DFT results

InSnSb2 in R-3m, Mg substituting for In, 1 in 7
functional: WC
remark: doubtful: it includes the strain energy of another functional's geometry
substitutional energy: -0.2 eV

Ti5In2Bi in I4/mmm, Tl substituting for In, 1 in 8
functional: PBEsol
substitutional energy: 0.5 eV

Mg2RuH4 in #63, Mn_{Ru}, 1 in 8
functional: rev-vdW-DF2
remark: doubtful: it includes the strain energy of another functional's geometry
substitutional energy: 1.3 eV

In3Se4 in #166, Pd_{In} (3-fold site), 1 in 12
functional: r²SCAN
remark: doubtful: it includes the strain energy of another functional's geometry
substitutional energy: 1.2 eV

ordered Ge0.125Si0.875 in #166, Sb_{Si} (next to 6 Si), 1 in 28
functional: r²SCAN
substitutional energy: 0.3 eV

Ti3Sn in #221, Ta_{Sn}, 1 in 8
functional: LDA
remark: doubtful: it includes the strain energy of another functional's geometry
substitutional energy: 1.2 eV

NbPt9Zn2 in #123, Al_{Zn}, 1 in 4
functional: HSE06
substitutional energy: -1.6 eV

Ti2Pt in #139, Co_{Pt}, 1 in 9
functional: MACE-MPA-0 (machine-learned potential)
substitutional energy: 1.5 eV